Computed values

silver nickel fluoride AgNiF6 in P-1, triclinic, (0 1 1) slab / r²SCAN+U+rVV10 / ionisation energy 9.2 eV
cesium silver neodymium chloride Cs2AgNdCl6 in Fm-3m, cubic, (1 1 0) slab / r²SCAN+rVV10 (remark: 4f levels left out) / ionisation energy 6.7 eV
Ba2PdGeO6 (2 1 1) surface in Fm-3m, cubic / r²SCAN+rVV10 / ionisation energy 5.7 eV
samarium oxide Sm2O3 in P-3m1, trigonal, (0001) slab / r2SCAN (remark: 4f levels left out) / ionisation energy 6.3 eV